Compound, Space group, System, Method, Remark, Result
Zr6Zn5Ga, "Immm, no. 71", "(011) slab, Zr-terminated, with Zn, Zr, Zn, Zr, Zn, Zr and Ga beneath", r2SCAN, -, work function 3.5 eV
2H-SnS2, -, S vacancy defect (Vac_S), HSE06, further charges may be stable, charge-state transition level (+2/0) referenced to the VBM 1.32 eV; charge-state transition level (+2/0) under the CBM 1.00 eV
CdSnAsP, "I2_12_12_1, no. 24", substitutional O impurity at the As site (O_As), HSE06, further charges may be stable, charge-state transition level (+1/−1) referenced to the VBM 0.67 eV; charge-state transition level (+1/−1) under the CBM 0.08 eV
Cu2HgO4, "I4_1/a, no. 88", substitutional F impurity at the O site (F_O), r²SCAN with HSE06 band edges, -, "E_ZPL (hole capture, initial charge 0) 1.19 eV; reorganisation energy λ for hole capture by a centre of charge 0 0.09 eV; free-to-bound emission peak (radiative hole capture, initial q = 0) 1.10 eV; FWHM at 300 K of the luminescence from hole capture by a centre of charge 0 0.16 eV"
Y2O2(CN2), "P-3m1, no. 164", -, r2SCAN, -, theoretical direct gap Eg^dir 4.38 eV
kyanite-type Al2GeO5, -, "substitutional N impurity at the O site (N_O), crystallographic site 2i, (x, y, z) = (0.25, 0.51, 0.73)", r²SCAN with HSE06 band edges, further charges may be stable, FWHM at 300 K of the luminescence from hole capture by a centre of charge -1 0.73 eV
Ca4P2O, I4/mmm, "(101) surface, ending in half a plane of CaO over Ca, from the bulk band edges", HSE06, -, VBM depth below vacuum 3.0 eV
Fe(TeO3)F, "P2_1/c, no. 14", "(001) slab, O-terminated, with Te beneath, from the bulk band edges", r²SCAN+U, -, electron affinity χ 3.2 eV
BeB2C2, Pmmn, "(011) surface, ending in 2 C over Be, from the bulk band edges", r2SCAN, -, electron affinity χ 4.8 eV
ferroelectric LiTaO3, R3c, interstitial P, r²SCAN with HSE06 band edges, -, charge-state transition level (+5/+3) referenced to the VBM 2.73 eV; charge-state transition level (+5/+3) under the CBM 2.65 eV
AgCuIn2Te2Se2, C2, "(110) surface, ending in Te over In, from the bulk band edges", HSE06, -, VBM depth below vacuum 5.4 eV
Ba2GeTe2Se2, P21/m, "N on Te's site, site 2e at 0.61 0.25 0.91", HSE06, -, charge-state transition level (+1/−1) referenced to the VBM 0.91 eV; charge-state transition level (+1/−1) under the CBM 0.64 eV